Calculated properties

Task: estimate the harmonic transition-state theory on optB88-vdW//rev-vdW-DF2 result for the reaction MoCp2Cl2* + B* → MoCp2Cl* + BCl* on Mo(110) (remark: the same calculation in rev-vdW-DF2 missed its lab check on barriers; an adsorbate's ring lies on the surface, and has nearly left its metal; the barrier may be far too high, as the path may not begin at the reactant's lowest pose).
Answer: 300 °C reverse rate constant per site at unit coverages, log10(k/s⁻¹) -21.7

Task: estimate the ωB97X-D3(BJ) result for the product complex of the gas-phase abstraction Rh(EtCp)(CO)2 + F → Rh(cyclo[C(CHCH3)CHCHCHCH])(CO)2 + HF (spin-1/2 state).
Answer: entropy change from the isolated reactants at 298 K and 1 bar -96.2 J/(mol K), Hirshfeld charge of the first reactant fragment 0.24 e and α minus β electron population on the first reactant's atoms 0.99

Q: What does HSE06 on r2SCAN geometries give for a Zn atom (bonded to 3 O and 1 H; to 4 O without the defect; 1.65 Å from the defect) at an O vacancy holding two H (charge +2; as one H on metal and a hydroxyl; the missing O was bonded to 2 Ga and 1 Zn; nearest metals Zn at 1.7 Å, Ga at 1.8 Å, Ga at 3.1 Å, Ga at 3.3 Å and Ga at 3.3 Å) in a-Ga-Zn-O (cation ratio Ga:Zn = 2:1) (remark: such values missed their lab check; a learned potential made the glass; includes a lasting rearrangement of the glass; the sign means little, as η is near 1)?
A: The ⁶⁷Zn quadrupole coupling C_Q (eQV_zz/h) is 12.1 MHz.

Task: estimate the r2SCAN+rVV10 result for a surface Al atom (bonded to 4 O, and to N of the adsorbate; 1.6 Å below the adsorbate-free surface's top heavy atom) beside intact adsorbed aniline on α-Al2O3(0001) after hydroxylation, with 5.1 OH/nm² in terminal and 5.1 OH/nm² in bridging positions (at a coverage of 0.73/nm²) (remark: at best metastable, as a reacted form is lower; a bond of the surface opens).
Answer: shortest Al-O bond distance 1.73 Å, distance from Al to its farthest bonded O neighbor 2.02 Å and Al–N bond length to the adsorbate 2.03 Å

Task: estimate the transition-state theory on HSE06-D3(BJ)//r2SCAN+rVV10 result for the reaction O-H* + O-SnMe3* → (O)2SnMe2* + CH4 (later ligand exchange; following O-H* + SnMe4 → O-SnMe3* + CH4; the grafted Sn is bonded to one O of the surface) on hydroxylated rutile-phase SnO2(110) bearing 4.7 terminal and 4.7 bridging OH groups per nm² (surface supercell of 1.29 nm²) (remark: r2SCAN+rVV10 missed its lab check on barriers; sensitive to the slab's thickness).
Answer: log k (base 10, s⁻¹), 100 °C -3.4, log k (base 10, s⁻¹), 200 °C 0.0, log k (base 10, s⁻¹), 300 °C 2.1 and log k (base 10, s⁻¹), 400 °C 3.6

Task: estimate the rev-vdW-DF2 result for the SiHCl2 adsorbate on a tetragonal MoSi2(112) slab with Si termination and a pre-existing I adlayer of 5.6 atoms nm⁻² (A = 1.24 nm²) (remark: this method missed its lab check on clean surfaces; the surface itself rearranges; the layer rearranges into a higher form than its reference, and a lower one may exist; an adsorbed state may be short-lived; the search may have missed a lower arrangement of the layer).
Answer: E_ads − E_ads(clean surface), positive if weaker 1.06 eV

Task: estimate the r2SCAN result for substitutional palladium on the magnesium site (PdMg) in magnesium oxide (spin magnetic moments of 2 and 1 μB in charge states 0 and -1, respectively).
Answer: mass-weighted displacement ΔQ between charge states 0 and -1 1.50 amu^½ Å and largest atom displacement on changing charge state, 0/-1 0.18 Å

Task: estimate the LC-ωPBE-D3(BJ)/SMD//B3LYP-D4 result for the oxidation of the Si–H bond in the silicon cluster model Si(SiH3)2(OH)–H by aqueous H2O2 (microsolvated by 3 additional H2O, c(etchant) = 1 mol/L, oxidation in multiple steps) (remark: this method missed its lab check).
Answer: log10 of the Eyring rate constant per bond (s⁻¹) at 25 °C and 1 M etchant -12.7

Task: estimate the r2SCAN+rVV10 result for the reaction O-H* + O-ZnCl* → (O)2Zn* + HCl (later ligand exchange; following O-H* + ZnCl2 → O-ZnCl* + HCl; the grafted Zn is bonded to one O and one OH of the surface) on hydroxylated wz-ZnO(0001) at a bridging-OH density of 5.6 nm⁻² (simulation cell of area 1.08 nm²) (remark: the polar slab has an unscreened field).
Answer: position of the slab's highest filled level on the vacuum scale prior to the reaction step -5.14 eV, energy of the slab's lowest unoccupied state relative to the vacuum level before reaction -3.56 eV, E_HOMO (slab, vs. vacuum, after reaction, any gas product removed) -5.18 eV and E_LUMO − E_vac of the slab after reaction, with any gaseous byproduct removed -3.76 eV

Task: estimate the r2SCAN on HSE06 geometries result for substitutional scandium on the zirconium site paired with an oxygen vacancy defect (ScZr–VO) in monoclinic zirconia (P21/c) (charge 0, spin 1/2, on the O site with 3 Zr at a mean 2.09 Å, about C1 symmetry, nucleus: Zr with 6 O at 2.04 to 2.26 Å, 3.45 Å from the atom with the most spin) (remark: hardly checked against measurements for such a metal; the orbital term is left out, and may be large; the isotropic part lacks core polarization; in a test radical the isotropic part was over 25% off the all-electron value).
Answer: axial hyperfine parameter b of ⁹¹Zr (defined by A∥ = a + 2b) -10.9 MHz

Task: estimate the transition-state theory on r2SCAN+rVV10 with PBEsol's prefactor result for an isolated Pt adatom at the B-type step (triangular microfacet) on Ru(0001) (remark: this method missed its lab check on barriers; the program warned about an electronic state; the slab's magnetism may be an artefact).
Answer: rate constant k(25 °C) per path for terrace hops 2.8e+06 s⁻¹, rate constant k(100 °C) per path for terrace hops 4.2e+07 s⁻¹, rate constant k(250 °C) per path for terrace hops 9.1e+08 s⁻¹ and rate constant k(400 °C) per path for terrace hops 5e+09 s⁻¹

Task: estimate the DD-r2SCAN result for substitutional molybdenum on the cadmium site (MoCd) in cadmium telluride (spin magnetic moments of 3 and 4 μB in charge states +1 and 0, respectively) (remark: such barriers missed their lab check, and real ones can be far lower).
Answer: nonradiative electron capture barrier in the Marcus approximation, charge state +1 before capture 0.18 eV and Marcus hole-capture barrier, q = 0 0.39 eV

Q: What does DD-PBE0 on HSE06 geometries give for substitutional aluminum on the silicon site paired with an oxygen vacancy defect (AlSi–VO) in hafnium silicate (I41/amd) (charge 0, spin 1/2, about Cs symmetry, nucleus: Hf with 7 O at 2.06 to 2.21 Å, 3.05 Å from the atom with the most spin) (remark: the isotropic part lacks core polarization)?
A: The isotropic hyperfine coupling constant of ¹⁷⁷Hf is 10.5 MHz and the dipolar ¹⁷⁷Hf hyperfine coupling constant T (A∥ = a_iso + 2T) is 4.46 MHz.

Task: estimate the rev-vdW-DF2 result for an ordered monolayer of the alcohol C4H10O (R-OH → RO* + H*, R = butyl, H* on a surface anion) on clean AlN(10-10) surface (areal density 4.32 nm⁻², 2-molecule supercell) (remark: not checked against measurements).
Answer: SAM formation energy per molecule vs the unfunctionalized surface and gas-phase precursor (negative if exothermic) -3.38 eV and reaction energy per unit area relative to the uncoated surface and gas-phase molecules (negative = favorable) -14.6 eV/nm²

Task: estimate the HSE06 result for interstitial O near the interface of Al2SiO5 on GaN(0001) (0.0 Å into the amorphous Al2SiO5 from interface 2, the N face, (000-1), of GaN against Al2SiO5, bonded to 1 Al + 3 Ga at charge +2, bonded to 1 Ga + 2 Si at charge -2) (remark: one site in one model; this method missed its lab check).
Answer: thermodynamic charge transition level ε(0/-2) referenced to the GaN valence band maximum 2.61 eV, EC − Et (0/-2, GaN) 0.60 eV, Et − Ev (0/-2), a-Al2SiO5 3.56 eV and E_CBM(a-Al2SiO5) − ε(0/-2) 2.15 eV

Task: estimate the optB88-vdW//rev-vdW-DF2 result for O2* dissociation to 2 O* on Rh(211) + 1.7 MeCp/nm² (A = 1.78 nm²) (remark: the same calculation in rev-vdW-DF2 missed its lab check on clean surfaces' barriers; the layer rearranges into a lower form than its reference; it may split as it lands; the layer has a lower arrangement that the search missed; counts from the reactant's rearranged layer; the top may be too high, as its layer is in a higher form than the reactant's).
Answer: reaction barrier measured from the adsorbed reactant 0.16 eV

Task: estimate the ωB97M-V/SMD//B3LYP-D4 result for the wet-etch step in which HF and H3O⁺ in water jointly break the Sc-N bond of the ScN cluster model ScCl2(H2O)-NHSc(OH)2(H2O) (microsolvated by 3 additional H2O, c(preassociated etchant) = 1 mol/L, entering ligand first adds to the metal center) (remark: this method missed its lab check; no saddle was found, so a constrained structure stands in for it; a structure keeps a stray imaginary mode; includes the metal's uptake of water; the metal may hold too few waters; forms with a further bridge, which can be much lower, were left out).
Answer: TS2 electronic energy (Sc-N bond breaks, vs. free reactants) -218.4 kJ mol⁻¹

Q: What does PBEsol on r2SCAN geometries give for an excess Ta atom in non-crystalline TiSi (relaxation started from the biggest holes in the network, averaged over sites) (remark: not checked against measurements; a learned potential made the glass)?
A: The heat of solution relative to bulk Ta is -0.02 eV.

Task: estimate the PBEsol at r2SCAN's lattice result for substitutional nitrogen on the oxygen site paired with an oxygen vacancy defect (NO–VO) in cuprite cuprous oxide (charge -1, Cs but nearly C3v symmetry, local vibrational mode: the 2nd highest of 3) (remark: its lab check passed, but had no case like this; the structure may be metastable in r2SCAN).
Answer: harmonic vibrational wavenumber 688 1/cm

Q: What does r2SCAN give for an O atom (bonded to 2 In and 2 Ga; 3.08 Å from the defect) at interstitial H (charge -1; as a hydroxyl; nearest metals Ga at 2.5 Å, Ga at 2.6 Å, In at 2.8 Å, In at 3.0 Å and In at 3.1 Å) in amorphous In-Ga oxide (In:Ga = 1:2) (remark: not checked against measurements; a learned potential made the glass; metals trap two of the electrons, and in HSE06 such forms are almost never as stable as charge +1; includes a lasting rearrangement of the glass; without the cell's charged background, about 0.2 eV higher per unit of positive charge; with the core hole its sign may differ)?
A: The O 1s binding energy shift in the initial-state approximation, relative to the O mean in the pristine film is -0.14 eV and the O 1s binding energy shift without final-state effects, relative to the same atom in the absence of the defect is 0.21 eV.

Task: estimate the PBEsol result for an anatase TiO2 supercell of 16 formula units with 1 Ti replaced by Er and 1 H added interstitially (lowest-energy arrangement found, stress-free relaxation, space group Pm, anatase axes a ≤ b, mechanically clamped single domain at 0 K) (remark: the same calculation in r2SCAN+rVV10 missed its lab check).
Answer: large-signal εr (E ∥ a, ±1 MV/cm) 59.1, polarization change ΔP along a under an applied field of 1 MV/cm 5.14 μC/cm² and energy storage density at 1 MV/cm along the a axis 2.54 J/cm³

Q: What does r2SCAN+rVV10 give for the fluorinated rutile GeO2(110) surface (5.6 terminal and 5.6 bridging F per nm²) after adsorption of 7.5 HF per nm² (cell area 1.07 nm²) (remark: a rebuilt layer, which a real surface needn't reach; from a provisional projection; sensitive to the slab's thickness)?
A: The average ICOHP of the intact O–Ge back bonds before surface modification (lifted surface O bonded to 2 added H) is -6.38 eV and the mean ICOHP per surviving O–Ge back bond on the modified surface (lifted surface O bonded to 2 of the added H atoms) is -5.13 eV.

Task: estimate the HSE06 on r2SCAN geometries result for an O atom (bonded to 2 Ga and 2 Zn; to 2 Ga and 1 Zn without the defect; 3.00 Å from the defect) at an O vacancy (charge +2; the missing O was bonded to 2 Ga and 1 Zn; nearest metals Ga at 2.0 Å, Ga at 2.1 Å, Zn at 2.1 Å, Ga at 2.2 Å and Ga at 3.2 Å) in a-Ga-Zn-O (cation ratio Ga:Zn = 1:1) (remark: such values missed their lab check; a learned potential made the glass; includes a lasting rearrangement of the glass).
Answer: ¹⁷O QCC (C_Q) 3.58 MHz

Task: estimate the PBEsol result for O diffusion along the coincidence interface of Cu(001) with TiN(001) (matched at 13:9 surface cells, rotated by 33.7°, TiN strained by 1.5% and 1.5%) (remark: the same calculation in r2SCAN missed its lab check; an idealized interface).
Answer: activation energy for diffusion along [110] (including any defect formation energy) 1.06 eV, activation energy for diffusion along [-110] (including any defect formation energy) 1.06 eV, activation energy in the easiest direction minus the bulk value 0.49 eV and ΔQ + E_seg for the direction of lowest activation energy, with ΔQ = Qgb − Q_bulk -1.51 eV

Task: estimate the r2SCAN+rVV10 result for RuCp2 adsorbed on bare anatase TiO2(001) (undissociated, 0.78 molecules/nm²) (remark: not checked against measurements; the real surface's reconstruction is left out; the surface is metastable, as it has a lower form; a bond of the surface opens).
Answer: electronic adsorption energy ΔE_ads, exothermic negative -0.80 eV

Task: estimate the RPBE result for iron at the coincidence-lattice interface of molybdenum (110) with the (0001) face of β-phase Si3N4 (one impurity atom per 1.05 nm², near-coincidence match of 15:2 surface cells, in-plane rotation 19.5°, misfit accommodated by straining Si3N4 3.6% and 1.5%) (remark: not checked against measurements; an idealized interface, with no sites tried inside the Si3N4).
Answer: E_seg at the most favorable segregation site, relative to a substitutional site in bulk Mo (negative if bound) -0.94 eV

Task: estimate the HSE06 on r2SCAN+rVV10 geometries result for Er-substituted Pbca Hf0.5Zr0.5O2 (antipolar orthorhombic), Er/(all cations) = 6.25%, compensating O vacancy site fraction = 1.56% (εxx = εyy = +2% referred to the polar phase's (111) plane, this phase's own lowest-energy orientation, one SQS realization, Hf15Zr15Er2O63) (remark: not checked against measurements; 4f levels left out).
Answer: calculated energy gap (counting any defect levels) 5.16 eV

Q: What does binary-encounter-Bethe (BEB) theory on G0W0 levels//ωB97X-D3(BJ) give for gaseous InBr3(NHMe2) (name: tribromo(dimethylamine)indium) (remark: not checked against measurements)?
A: The total electron-impact ionization cross section at 100 eV is 24.0 Å², the total electron-impact ionization cross section at 200 eV is 18.7 Å², the total electron-impact ionization cross section at 500 eV is 10.9 Å² and the total electron-impact ionization cross section at 1000 eV is 6.58 Å².

Q: What does RPBE-D3//r2SCAN+rVV10 give for CH4 over fluorinated c-In2O3(111) (bixbyite, 10.1 F per nm²) (undissociated, 0.56 molecules/nm²) (remark: not checked against measurements; one of several forms of this termination)?
A: The electronic adsorption energy ΔE_ads, exothermic negative is -0.16 eV.

Q: What does PBEsol give for a random distribution of interstitial oxygen in cobalt aluminide (Pm-3m) (11.8 defects per 100 lattice sites, initialized ferromagnetically) (remark: the interstitials may not be on their most stable site; not fully relaxed)?
A: The average local moment magnitude is 0.05 μ_B and the highest absolute value of the atom-resolved magnetic moments mi is 0.86 μ_B.

Task: estimate the PBEsol result for perovskite SrTiO3 with 1 Ca for Sr and 1 Zr for Ti in 8 formula units (one quasi-random cell, stress-free, space group P1, pseudocubic axes a ≤ b ≤ c) (remark: not checked against measurements; the perovskite cell's tilts and polarity may come from its cation order).
Answer: average M–X–M angle between connected octahedra 164.9 deg

Q: What does r2SCAN on HSE06 geometries give for La on Zr's site next to N on O's site in HfZrO4 (Pc) (polar orthorhombic phase, Hf and Zr in alternate (001) planes, charge +1, spin 1/2, on the O site with 2 Hf and 2 Zr at a mean 2.19 Å, about C1 symmetry, nucleus: N with 1 O at 1.35 Å, 1 Hf at 2.14 Å, 1 Zr at 2.17 Å and 1 La at 2.67 Å, part of the defect and with the most spin)?
A: The quadrupolar coupling constant CQ for nitrogen-14 is -6.09 MHz and the ∫(ρ↑ − ρ↓) dV over the atom's Voronoi cell is 0.653 electrons.